With r2SCAN on r2SCAN+rVV10 geometries, we obtain for HfS2 (P-3m1) with Re on 11.1% of the Hf sites (1.7×10²¹ cm⁻³) (bulk layered crystal, periodic array of neutral dopants, at the undoped r2SCAN+rVV10 lattice, no spin-orbit coupling) (remark: not checked against measurements) a fraction of the conduction band edge state on rhenium of 23 % and a CBM spin splitting (minority − majority) of -0.451 eV.